r²SCAN+D3(BJ) predicts that In1 P1 S3 (Cmc21, #36) has a heat of formation of -0.44 eV atom⁻¹.
LDA predicts that carbon diselenide (Pa-3, #205) (remark: without LO-TO splitting) has an ω_max(Γ) of 1293 cm-1.
r2SCAN predicts that Fe7 Mn1 (Im-3m, #229) has a magnetic moment of 2.77 μB per atom.
HSE06 predicts that K2O (Pnma) has a calculated lowest direct band-gap energy E_dir of 3.669 eV.
HSE06 predicts that tungsten mononitride (P63/mmc, #194) has a calculated electronic band gap of 0.00 eV.
HSE06 gives Al2 In3 Sb6 Sc1 (Pmm2, #25) an electron effective mass m* of 0.35 m_e.
SCAN+rVV10 gives W2MoS3Se3 (Cm) (remark: doubtful) an electron effective mass m* of 0.58 m_e.
PET-OMat-S (machine-learned potential) predicts that Nb1 Pt1 Ta3 (Cm, #8) has a bulk modulus K of 198 GPa.